Calculated properties

amorphous In-Ga-Zn-O (In:Ga:Zn = 2:1:1), O atom (bonded to 3 In; to 3 In and 1 Ga without the defect; 3.76 Å from the defect) at an O vacancy (charge +2; the missing O was bonded to 3 In and 1 Ga; nearest metals In at 2.2 Å, In at 2.3 Å, Ga at 2.4 Å, In at 2.5 Å and In at 3.3 Å) by r²SCAN (remark: not checked against measurements; a learned potential made the glass; without the cell's charged background, about 0.2 eV higher per unit of positive charge; with the core hole its sign may differ) -> initial-state O 1s binding-energy shift (relative to its element's mean in the defect-free film) -0.27 eV, initial-state O 1s binding-energy shift (relative to the same atom without the defect) 0.08 eV
amorphous In-Ga-Zn-O (In:Ga:Zn = 5:1:3), O atom (neighbours Zn at 1.90 Å (which has 4 O), Zn at 2.01 Å (4 O), Zn at 2.03 Å (4 O), In at 2.29 Å (5 O); 3.36 Å from the defect) at an O vacancy (charge +2; the missing O was bonded to 2 In and 2 Zn; nearest metals In at 2.1 Å, Zn at 2.4 Å, In at 2.6 Å, Zn at 2.8 Å and Zn at 2.8 Å) by r²SCAN with half a core hole (remark: such values missed their lab check; a learned potential made the glass; includes a lasting rearrangement of the glass) -> shift of the onset of the O K-edge absorption (relative to the same atom without the defect) -0.26 eV, shift of the centroid of the O K-edge absorption (relative to the same atom without the defect) 0.06 eV
InAlP2 in the P-4m2 structure with 12.5% Ge occupancy of the In sublattice (1.4×10²¹ cm⁻³), ordered alloy, periodic array of neutral dopants, at the undoped r2SCAN lattice, no spin-orbit coupling by LAK on r²SCAN geometries (remark: not checked against measurements) -> computed change in the band gap on doping (between the host-like band edges) -0.050 eV
gaseous TeHEt, name: ethylhydridotellurium by binary-encounter-Bethe (BEB) theory on G0W0 levels//ωB97X-D3(BJ) (remark: not checked against measurements) -> electron energy at the peak of the ionization cross section 60 eV
sapphire (Al2O3), complex formed by zirconium on the aluminum site and zinc on the aluminum site, charge +1, spin 1/2, about C1 symmetry, nucleus: O with 3 Al at 1.86 to 1.94 Å and 1 Zn at 2.20 Å, 2.7 Å from the atom with the most spin by HSE -> net p spin on the atom (in its PAW sphere) 0.023 electrons
gas-phase dissociative ionization e⁻ + BPhCl2 → BPhCl + Cl⁺ + 2 e⁻ by B2GP-PLYP-D3(BJ)//ωB97X-D3(BJ) (remark: not checked against measurements) -> thermochemical threshold energy at 0 K 18.06 eV
amorphous Ga-Zn-O with Ga:Zn = 5:1, O atom (bonded to 3 Ga; 2.63 Å from the defect) at an O vacancy holding two H (charge +2; as one H on metal and a hydroxyl; the missing O was bonded to 3 Ga; nearest metals Ga at 1.6 Å, Ga at 2.6 Å, Ga at 3.0 Å, Ga at 3.3 Å and Ga at 3.3 Å) by r²SCAN (remark: such values missed their lab check; a learned potential made the glass) -> quadrupole coupling C_Q of ¹⁷O 5.46 MHz, field-gradient asymmetry η 0.30
AlN(0001), with NH2 on three in four of the top Al atoms and NH3 on the rest, after adsorbing 4.0 HCl per nm², removal of one surface atom as NH3(g), 1.00 nm² cell by HSE06//r²SCAN+rVV10 (remark: not checked against measurements; an upper bound; the polar slab has an unscreened field) -> removal energy (at the easiest site found, with any ligands taken from the surface) 0.33 eV
(101)-oriented alpha-cristobalite SiO2 with 4.9 Q3 Si-OH surface sites per nm², band of the Si-O stretch of O bonded to Hf and Si (mixed with the Hf-O stretch of O bonded to Hf and Si; one mode per cell) at the reacting site before the step O-HfCl3* + Me2NNH2 → O-HfCl2(NHNMe2)* + HCl (earlier: HfCl4 binds at O-H and loses Cl as HCl), 1.6 nm² cell by r²SCAN+rVV10 (remark: such values missed their lab check in r2SCAN+rVV10) -> harmonic wavenumber 1031 cm-1, harmonic wavenumber with D in place of H 1033 cm-1
monoclinic InGaZnO4 (space group P2/m), complex formed by the fluorine interstitial and silicon on the gallium site, with its cations ordered, net spin 1 μB at charge +1 and 0 μB at charge 0, in a metastable form at charge 0 by HSE (remark: the same atoms are lower as another defect; one vibration describes it poorly; from an extrapolated curve; such barriers missed their lab check, and real ones can be far lower) -> Marcus capture barrier (electron capture at charge +1) 0.11 eV, classical capture barrier from the configuration-coordinate curves (hole capture at charge 0) 0.11 eV, Marcus capture barrier (hole capture at charge 0) 0.14 eV
amorphous In-Zn-O with In:Zn = 1:1, O atom (neighbours Zn at 1.95 Å (which has 4 O), Zn at 1.96 Å (4 O), In at 2.10 Å (3 O), In at 2.51 Å (5 O); 2.86 Å from the defect) at an O vacancy (charge 0; the missing O was bonded to 1 In and 2 Zn; nearest metals In at 1.2 Å, Zn at 1.8 Å, Zn at 1.8 Å, In at 3.4 Å and Zn at 3.5 Å), 1 eV broadening, energy scale calibrated to ZnO's measured peak by LAK with a full core hole on r²SCAN geometries (remark: such values missed their lab check; a learned potential made the glass) -> peak energy of the O K-edge absorption (5th of 5 peaks) 546.9 eV
gaseous W(GeH3O)(OH)Cl2 by ωB97M-V//ωB97X-D3(BJ) (remark: strong spin-orbit coupling is left out) -> energy of the singlet relative to the triplet 19.6 kJ/mol
GaN, complex formed by zinc on the gallium site and zinc on the gallium site, charge -1, spin 1/2, about Cs symmetry, nucleus: Ga with 4 N at 1.93 to 1.95 Å, 1.93 Å from the atom with the most spin by DD-PBE0 on HSE06 geometries -> quadrupole coupling eQVzz/h of ⁶⁹Ga -3.59 MHz, net spin on the atom (in its Voronoi cell) -0.003 electrons
AlSb, oxygen on the antimony site, charge +1, O relaxed off the site, no free-carrier scattering, 1e20 defects/cm³ by PBEsol (partly with r²SCAN force constants) + T-matrix and Boltzmann transport (remark: the same calculation in r2SCAN missed its lab check on dopants that give free carriers; the defect's scattering is probably a little low) -> lattice thermal conductivity at 300 K (free paths limited by boundaries to 20 nm) 2.74 W/(m K), lattice thermal conductivity at 300 K (free paths limited by boundaries to 100 nm) 4.24 W/(m K), lattice thermal conductivity at 300 K (free paths limited by boundaries to 1000 nm) 6.42 W/(m K)
zinc-blende GaP (space group F-43m), interstitial Ar by r²SCAN -> Bader charge of the Ar atom (defect charge +2) -0.07 e, Bader charge of the Ar atom (defect charge 0) -0.17 e
OH on wurtzite ZnO(0001) fluorinated with 5.6 nm⁻² bridging F, coverage 0.92 per nm², intact by r²SCAN+rVV10 (remark: the program warned about an electronic state; a self-trapped state could be lower; the gap nearly closes, so it's sensitive to the cell and method; the slab has an unscreened polarization field) -> net Bader charge on the adsorbate -0.65 e, vacuum level shift on adsorption -0.02 eV, magnitude of the adsorbate's Hirshfeld spin moment 0.01 μB